First-principles data

Al$_{4}$AuGe$_{2}$Sc$_{2}$ (space group I4/mmm) was studied in PET-OMat-S (machine-learned potential), where its elastic stiffness constant C$_{44}$ equals 15.85 GPa, its Poisson's ratio (Voigt–Reuss–Hill average) equals 0.392, its aggregate compressional wave velocity V$_{P}$ equals 4.454 km/s, its polycrystalline shear wave velocity equals 1.875 km/s and its θ$_{D}$^el equals 238.3 K.
Within HSE03, HfMn$_{4}$Ti (space group P$\bar{3}$m1) is found to have a DOS near E$_{F}$ (about ±0.4 eV) of 0.741 states/eV per atom.